We ran HSE06@PBE on ordered Ge0.75Si0.25O2 (C2, monoclinic) (-1.6% biaxial strain in the (010) plane) and found that its computed bandgap energy is 5.50 eV. We ran GW (G0W0 from PBE) on Ti2SrBaO6 (R3m, rhombohedral) (+2% biaxial strain in the (0001) plane, other dimensions held) and found that its computed bandgap energy is 3.85 eV. Experimentally, Ba0.5Sr0.5TiO3 (alloy, Pm-3m) has an optical gap of 3.05 eV (film, spin-coated at 5500 rpm on Si(100), annealed 850 C, reflectance Tauc plot). We ran DFT-PBEsol on NbTaK2O6 (Pm, monoclinic) and found that its computed bandgap energy is 1.90 eV. In experiments on KTa0.5Nb0.5O3 (alloy), the band gap is 3.6 eV. We ran DFT (LDA) on a free-standing 2D crystal of MoWTaS6 and found that its computed bandgap energy is 0.00 eV. When a free-standing 2D crystal of ScTe3 is calculated with DFT-r2SCAN, the computed bandgap energy is 0.00 eV. We ran GW (G0W0 from PBE) on B1 NaF (+1.5% shear strain between [001] and [110]) and found that its computed bandgap energy is 10.26 eV. In the lab, unstrained NaF (Fm-3m) shows a band gap of 11.5 eV. We ran DFT-PBEsol on ordered Zr0.4Ti0.6N (C2/m, monoclinic) (at 3 GPa) and found that its computed bandgap energy is 0.00 eV. We ran r²SCAN+rVV10 on W3O5Se4 (Amm2, orthorhombic) (at 0.5 GPa) and found that its computed bandgap energy is 0.00 eV. We ran DFT (LDA) on Mo3NbS8 (P-6m2, hexagonal) (-3% biaxial strain in the (0001) plane) and found that its computed bandgap energy is 0.00 eV. When W4K3O12 (Im-3m, cubic) (at 16 GPa) is calculated with DFT-r2SCAN, the computed bandgap energy is 0.00 eV. When TaScO4 (Cmmm, orthorhombic) is calculated with GW (G0W0 from PBE), the computed bandgap energy is 4.09 eV. When CuGe2N3 (Cmc2_1, orthorhombic) (-0.8% biaxial strain in the (001) plane) is calculated with revPBE+D3(BJ), the computed bandgap energy is 0.00 eV. When Na2S (P63/mmc) (at 2 GPa) is calculated with DFT (LDA), the computed bandgap energy is 1.83 eV. When InOBr (Pmmn, orthorhombic) is calculated with GW (G0W0 from PBE), the computed bandgap energy is 3.37 eV. When CuLi (Pm-3m, cubic) (on the lattice of LiAu) is calculated with DFT-PBE, the computed bandgap energy is 0.00 eV. When a free-standing 2D crystal of SbInSe2Te (+0.5% biaxial strain in its plane) is calculated with DFT-PBEsol (remark: doubtful: the gap is so narrow that the bands may be crossed or inverted), the computed bandgap energy is 0.13 eV.